DFT results

the 2-cation-layer free-standing (001) slab of α-PbO2-structured SnO2 (Pbcn) (indexed with a = 4.7 Å, b = 5.7 Å, c = 5.2 Å, no adsorbates) was studied in r2SCAN+rVV10 (remark: not checked against measurements; the film left that phase as it relaxed, and what it became depends on the search), where its spacing between cation layers 1 and 2 (counted from the surface, mean of both faces) equals 2.517 Å.
Within r2SCAN+rVV10, a free-standing (100) film of 6 cation layers cut from antipolar orthorhombic (Pbca) Hf0.5Zr0.5O2 (indexed on a 10.0 × 5.2 × 5.1 Å cell, Hf and Zr in alternate planes, with 2 NH3 taken up on each face per 27 Å² cell) (remark: not checked against measurements) is found to have a spacing between cation layers 1 and 2 (counted from the surface, mean of both faces) of 2.281 Å, a spacing between cation layers 2 and 3 (counted from the surface, mean of both faces) of 2.700 Å and a spacing between cation layers 3 and 4 (counted from the surface, mean of both faces) of 2.310 Å.